{"formula": "ThNI", "case": "sheet", "xc": "r²SCAN", "calculated largest energy gap near the Fermi level [eV]": 3.165, "calculated ε(lowest unoccupied) − ε(highest occupied) [eV]": 3.165}